Calculated properties

| Formula | Space group | System | Method | μe (AMSET, 600 K) [cm²/Vs] | Second-best-axis μn at 600 K computed with AMSET [cm²/Vs] | Relative contribution of polar optical phonons to electron scattering in the pure crystal at 600 K [%] | 1/τ_POP (electrons, pure crystal, 600 K) [per ps] | AMSET carrier mobility at an n-type doping level of 10¹⁹ cm⁻³ and T = 600 K [cm²/Vs] | Electron conductivity σn at 600 K (10¹⁹ electrons/cm³, AMSET) [S/cm] |
|---|---|---|---|---|---|---|---|---|---|
| LiSrP | P63/mmc | temperature: 600, bands: hse06, carriers: electrons, doping: 19 | AMSET without the carriers' screening of phonons (r²SCAN's bands fitted to HSE06's, with spin-orbit coupling) | 13 | 17 | 96 | 250.8 | 12 | 20 |